Calculations on a (001)-oriented surface of NTaZr in P4/nmm, No. 129 with r2SCAN yield a surface energy of 1.4 J m-2.
Calculations on a (107)-oriented surface of AuHf$_{2}$ in I4/mmm, No. 139 with r2SCAN yield a surface energy of 1.9 J m-2.
Calculations on a (301)-oriented surface of B$_{2}$MoTi$_{2}$ in P4/mbm, No. 127 with r2SCAN yield a surface energy of 3.1 J m-2.
Calculations on the (211) surface of Ga2MoO6 in P42/mnm with r2SCAN+rVV10 yield a surface energy of 1.0 J m-2.
Calculations on the (010) surface of Ca2In in Pnma with r2SCAN+rVV10 yield a surface energy of 0.8 J m-2.
Calculations on the (001) surface of Li2AgSn2 in I41/amd with r2SCAN+rVV10 yield a surface energy of 0.8 J m-2.
With r2SCAN+rVV10, we obtain for a (11-20)-oriented surface of BaCs$_{4}$I$_{6}$ in R-3c, No. 167 a surface energy of 0.2 J m-2.
With r2SCAN, we obtain for the (11-20) surface of La3IrPt in R3 a surface energy of 0.8 J m-2.
Calculations on a (111)-oriented surface of EuPd$_{4}$Pr in F-43m, No. 216 with r2SCAN yield a surface energy of 1.3 J m-2.
Calculations on a (010)-oriented surface of NTi$_{2}$Zn in Cmcm, No. 63 with r2SCAN+rVV10 yield a surface energy of 2.0 J m-2.
With r2SCAN, we obtain for the (101) surface of Be8GaSn7As16 in I-4 a surface energy of 0.8 J m-2.
Calculations on a (001)-oriented surface of BRh$_{3}$Sn in P4/mbm, No. 127 with r2SCAN yield a surface energy of 1.7 J m-2.
Calculations on a (011)-oriented surface of HKO$_{7}$S$_{2}$ in P2$_{1}$/c, No. 14 with r2SCAN yield a surface energy of 0.1 J m-2.
With r2SCAN, we obtain for a (30-32)-oriented surface of HoInPt in P-62m, No. 189 a surface energy of 1.2 J m-2.
Calculations on a (023)-oriented surface of S$_{2}$Sc$_{4}$Si in Cmcm, No. 63 with r2SCAN yield a surface energy of 1.1 J m-2.
With r2SCAN+rVV10, we obtain for a (100)-oriented surface of AsBa$_{2}$IS$_{3}$ in Pnma, No. 62 a surface energy of 0.5 J m-2.